First-principles data

With HSE06 on r2SCAN geometries, we obtain for an O atom (bonded to 2 In and 2 Zn at 1.89 to 2.21 Å) in amorphous InGaZnO4 (defect-free, quenched sample 3) (remark: such values missed their lab check; a learned potential made the glass) a ¹⁷O quadrupole coupling constant (C_Q) of 2.72 MHz.